Simulation summary

When M'-DyTaO<sub>4</sub> (+1% biaxial strain in the (010) plane) is calculated with PBEsol, the longest Dy bond length in the first coordination shell is 2.496 Å and the strain perpendicular to the (010) plane is -0.947 %.